First-principles data

compound; symmetry; system; method; remark; Q∥c (formation plus migration), stoichiometric crystal at 300 °C [eV]
Si₂W; I4/mmm, No. 139; complex of one W atom on an Si site and one Si vacancy; PBEsol; "the same calculation in r2SCAN missed its lab check on diffusion in compounds; a lower path may exist; may not be converged with the cell's size"; 8.31